At the PBEsol level, a (001)-cut slab of NiB (approx. thickness 9 Å, Al instead of the outermost B) shows an electron work function of 4.09 eV.

At the r2SCAN level, V_N× (next to 3 Ge) in Ge3Si3N8 in P-6 (28-atom supercell, referenced to the pure elements) (remark: doubtful: it includes the strain energy of another functional's geometry) shows an energy of formation of 3.33 eV.

According to vdW-DF-cx, KMnO2 in Pnma has a maximum site-projected spin moment of 3.393 μ_B.

At the vdW-DF-C09 level, RbAu (110) in Pm-3m (14.8 Å thick) shows a calculated minimum direct energy gap of 0.433 eV.

According to r2SCAN, Bi_Sn in delta-AuSn (1/16 substitution) (remark: doubtful) has a DOS near EF (about ±0.4 eV) of 0.324 states/eV per atom.

According to PBE+D3(BJ), As_Se (site 2 of 3) in Mo2V2S5Se3 in P3m1 (doped with 16.7% arsenic) has a DOS near EF (about ±0.4 eV) of 0.376 states/eV per atom, a degree of spin polarisation around EF of -14.47 %, a total magnetization of the cell of 3.088 μ_B and a maximum site-projected spin moment of 0.747 μ_B.

According to PBEsol, TaNbN2 (100) in Imm2 (8.8 Å thick) has an electron work function of 4.32 eV.

At the PBE level, In2PAs (11-20) in R3m (10.7 Å thick) shows a surface energy per unit area of 0.50 J/m².

At the PBEsol level, Nb substituting for Zr in ZrMo2 in I41/amd (under -0.8% of biaxial strain in the (001) plane, 1 in 8) shows a unit cell dimension a of 5.282 Å, a c-axis length of 7.568 Å, a doped-site bond distance d_avg, averaged over the 16 nearest neighbours of 3.132 Å and an atomic volume change ΔΩ/Ω0 of -0.472 %.

At the PBE level, a (11-20) film of VTaC2 (about 9 Å thick ({110} on the underlying cubic axes), with Mo for the outermost V) shows a DOS near EF (about ±0.2 eV) of 0.468 states/eV per atom.

At the PBEsol level, Sb_Sn in Cu2ZnSnS4 in I-4 (1/4 substitution) shows a unit cell dimension a of 5.393 Å, a c-axis length of 10.77 Å, a doped-site bond distance d_avg, averaged over the 4 nearest neighbours of 2.542 Å and an atomic volume change ΔΩ/Ω0 of 0.699 %.

At the SCAN level, S_P in MoP in P63/mmc (doped with 25% sulfur) shows a DOS near EF (about ±0.4 eV) of 0.407 states/eV per atom.